[rev-vdW-DF2] CoI2 (cobalt iodide) in P-3m1, freestanding sheet, 1 layer: work function = 4.8 eV